Computed values

[r2SCAN] amorphous-phase Ga2O3, Ga atom (with a share of the trapped electrons; neighbours O at 1.81, 1.85, 1.87 and 1.94 Å; nearest metal Ga at 2.77 Å; 3.61 Å from the defect) at an O vacancy (charge 0; the missing O was bonded to 3 Ga; nearest metals Ga at 2.1 Å, Ga at 2.1 Å, Ga at 2.3 Å, Ga at 3.0 Å and Ga at 3.2 Å) (remark: such values missed their lab check; a learned potential made the glass): ⁷¹Ga C_Q = 21.5 MHz, asymmetry parameter of the nuclear quadrupole interaction = 0.47
[LAK on r2SCAN geometries] amorphous ternary oxide containing gallium and zinc in a mole ratio of 1 to 1, Ga atom (bonded to 4 O; 3.40 Å from the defect) at an O vacancy with one H 2.2 Å away (charge -1; as H on metal; the missing O was bonded to 1 Ga and 3 Zn; the metals nearest to the vacant site are Ga at 1.5 Å, Zn at 1.7 Å, Zn at 1.8 Å, Zn at 2.0 Å and Ga at 3.3 Å) (remark: such values missed their lab check; a learned potential made the glass; metals trap two of the electrons): ⁷¹Ga C_Q = -18.1 MHz
[r2SCAN] amorphous ternary oxide containing gallium and zinc in a mole ratio of 5 to 1, Ga atom (bonded to 6 O; 3.70 Å from the defect) at an O vacancy with one H 2.0 Å away (charge -1; as H on metal; the missing O was bonded to 3 Ga; the metals nearest to the vacant site are Ga at 1.2 Å, Ga at 1.5 Å, Ga at 2.9 Å, Ga at 3.3 Å and Ga at 3.5 Å) (remark: such values missed their lab check; a learned potential made the glass; metals trap two of the electrons; includes a lasting rearrangement of the glass): ⁷¹Ga C_Q = -18.6 MHz, asymmetry parameter of the nuclear quadrupole interaction = 0.07
[HSE06 on r2SCAN geometries] amorphous ternary oxide containing indium and gallium in a mole ratio of 1 to 1, Ga atom (bonded to 4 O; 3.35 Å from the defect) at an O vacancy holding one H (charge -1; as H on metal; the missing O was bonded to 3 In and 1 Ga; nearest metals Ga at 1.5 Å, In at 2.4 Å, In at 2.4 Å, In at 2.5 Å and Ga at 3.6 Å) (remark: such values missed their lab check; a learned potential made the glass; it may ionize in a larger cell; metals trap two of the electrons, and in HSE06 such forms are almost never as stable as charge +1): ⁷¹Ga C_Q = 10.7 MHz